DFT results

HSE06-D3(BJ)//r²SCAN+rVV10 run on OH-terminated α-cristobalite SiO2(101), 4.9 single SiOH/nm², reaction O-GaCl2* + Sb(SiMe3)3 → O-GaCl(Sb(SiMe3)2)* + SiMe3Cl (ligand swap with a co-reactant; following O-H* + GaCl3 → O-GaCl2* + HCl; the grafted Ga is bonded to one O and one OH of the surface), 1.63 nm² cell (remark: not checked against measurements) finished: transition-state energy relative to the adsorbed state = 1.39 eV, apparent activation energy (TS relative to the separated reactants) = -0.31 eV, reverse activation energy from the adsorbed products = 1.08 eV